Zn$_3$ONBr (space group No. 156); r2SCAN+rVV10; ρ: 5.55 g/cc; cohesive energy per atom: 2.99 eV atom⁻¹
CsAuSe$_4$ (space group No. 12); r2SCAN+rVV10; ρ: 5.92 g/cc; decomposition energy (negative if stable): 17 meV atom⁻¹; cohesive energy per atom: 3.03 eV atom⁻¹
ThTe$_2$Br$_2$ (space group No. 12); r2SCAN+D4; ρ: 5.98 g/cc; decomposition energy (negative if stable): 9 meV atom⁻¹
BaSe2 (space group C2/c); r2SCAN+rVV10; ρ: 4.96 g/cc; decomposition energy (negative if stable): 11 meV atom⁻¹; cohesive energy per atom: 4.18 eV atom⁻¹ [experimental value: density 4.94 g/cm³ (ThC2 type, X-ray diffraction)]
La$_2$H$_5$ (space group No. 166); r2SCAN+rVV10; ρ: 5.35 g/cc; decomposition energy (negative if stable): 9 meV atom⁻¹; cohesive energy per atom: 3.61 eV atom⁻¹; DOS at the Fermi level: 0.16 per eV per atom
lithium monouranate (space group No. 12); r²SCAN; ρ: 5.96 g/cc; decomposition energy (negative if stable): 21 meV atom⁻¹; cohesive energy per atom: 5.75 eV atom⁻¹
Ba2PbNbO6 (space group Fm-3m); r²SCAN; ρ: 7.12 g/cc; cohesive energy per atom: 5.64 eV atom⁻¹; DOS at the Fermi level: 0.197 per eV per atom
CuTeS (space group No. 198); r²SCAN; ρ: 6.13 g/cc; decomposition energy (negative if stable): 141 meV atom⁻¹; cohesive energy per atom: 3.09 eV atom⁻¹; DOS at the Fermi level: 0.68 per eV per atom
ScWTcOs (space group No. 216); r²SCAN; ρ: 13.80 g/cc; cohesive energy per atom: 6.93 eV atom⁻¹; DOS at the Fermi level: 0.181 per eV per atom
Pd$_2$Te$_3$Se$_3$ (space group No. 166); r2SCAN+rVV10; ρ: 7.64 g/cc; cohesive energy per atom: 3.19 eV atom⁻¹; DOS at the Fermi level: 0.557 per eV per atom
YZnSnH (space group No. 156); r²SCAN; ρ: 6.33 g/cc; decomposition energy (negative if stable): 67 meV atom⁻¹; cohesive energy per atom: 3.32 eV atom⁻¹
BaPtBi (space group No. 194); r2SCAN+rVV10; ρ: 9.71 g/cc; decomposition energy (negative if stable): 22 meV atom⁻¹; cohesive energy per atom: 4.48 eV atom⁻¹; DOS at the Fermi level: 0.83 per eV per atom